{"compound": "monoclinic hafnia", "space_group": "P2_1/c", "system": "(N_O–Al_Hf) defect complex", "method": "HSE06", "remark": "Al_Hf–N_O(+4) has rearranged away from the named sites", "total magnetization for charge state q = +4 [μ_B]": 0}